We ran r2SCAN+rVV10 on the scandium tantalum nitride Sc$_4$TaN$_5$ (P6$_3$/mmc, #194) and found that its bulk modulus B is 248 GPa.